PBEsol predicts that monoclinic Cr3 Hf4 N7 (space group No. 12) has a net spin moment of 0.5 Bohr magnetons per atom.